DFT results

With DFT (r2SCAN), we obtain for Ca2AuZn7 [P-4m2, #115] a reflectance (450 nm) of 69 %, a reflectance (550 nm) of 82 %, a reflectance (633 nm) of 83 % and a reflectance (650 nm) of 82 %.

Calculations on Cu3Sn [I4/mmm, #139] with DFT (r2SCAN) yield a reflectance (450 nm) of 62 %, a reflectance (550 nm) of 63 %, a reflectance (633 nm) of 71 % and a reflectance (650 nm) of 72 %.

With DFT (r2SCAN), we obtain for MgPd7Si2 [I4/mmm, #139] a reflectance (450 nm) of 54 %, a reflectance (550 nm) of 60 %, a reflectance (633 nm) of 62 % and a reflectance (650 nm) of 62 %.

Calculations on ScZrAu6 [Pmm2, #25] with DFT (r2SCAN) yield a reflectance (450 nm) of 40 %, a reflectance (550 nm) of 51 %, a reflectance (633 nm) of 53 % and a reflectance (650 nm) of 54 %.

Calculations on Sr2Pt4CuGe3 [P-4m2, #115] with DFT (r2SCAN) yield a reflectance (450 nm) of 45 %, a reflectance (550 nm) of 48 %, a reflectance (633 nm) of 58 % and a reflectance (650 nm) of 59 %.

With DFT (r2SCAN), we obtain for Y5MgS6 [C2/m, #12] a reflectance (450 nm) of 30 %, a reflectance (550 nm) of 67 %, a reflectance (633 nm) of 75 % and a reflectance (650 nm) of 75 %.

With DFT (r2SCAN), we obtain for Cu2AuSi [Pmm2, #25] a reflectance (450 nm) of 53 %, a reflectance (550 nm) of 63 %, a reflectance (633 nm) of 74 % and a reflectance (650 nm) of 74 %.

With DFT (r2SCAN), we obtain for ZrNiRhZn [I-4m2, #119] a reflectance (450 nm) of 52 %, a reflectance (550 nm) of 49 %, a reflectance (633 nm) of 50 % and a reflectance (650 nm) of 51 %.

With DFT (r2SCAN), we obtain for Ba2Ag3ZnIn4 [P-4m2, #115] a reflectance (450 nm) of 49 %, a reflectance (550 nm) of 67 %, a reflectance (633 nm) of 68 % and a reflectance (650 nm) of 68 %.

Calculations on YCuZnGe2 [I-4m2, #119] with DFT (r2SCAN) yield a reflectance (450 nm) of 52 %, a reflectance (550 nm) of 50 %, a reflectance (633 nm) of 50 % and a reflectance (650 nm) of 50 %.

With DFT (r2SCAN), we obtain for Ti4V2Al3C3 [C2/c, #15] a reflectance (450 nm) of 46 %, a reflectance (550 nm) of 46 %, a reflectance (633 nm) of 46 % and a reflectance (650 nm) of 46 %.

Calculations on Cu9Ag [Cmmm, #65] with DFT (r2SCAN) yield a reflectance (450 nm) of 57 %, a reflectance (550 nm) of 66 %, a reflectance (633 nm) of 71 % and a reflectance (650 nm) of 73 %.

Calculations on ZrRhPdSn [F-43m, #216] with DFT (r2SCAN) yield a reflectance (450 nm) of 47 %, a reflectance (550 nm) of 48 %, a reflectance (633 nm) of 43 % and a reflectance (650 nm) of 43 %.

Calculations on Ti3Nb2Ga2 [R-3m] with DFT (r2SCAN) yield a reflectance (450 nm) of 52 %, a reflectance (550 nm) of 58 %, a reflectance (633 nm) of 57 % and a reflectance (650 nm) of 58 %.

Calculations on SrInSn4 [F-43m, #216] with DFT (r2SCAN) yield a reflectance (450 nm) of 75 %, a reflectance (550 nm) of 74 %, a reflectance (633 nm) of 76 % and a reflectance (650 nm) of 77 %.

Calculations on SrAuIn [P-6m2, #187] with DFT (r2SCAN) yield a reflectance (450 nm) of 56 %, a reflectance (550 nm) of 55 %, a reflectance (633 nm) of 66 % and a reflectance (650 nm) of 67 %.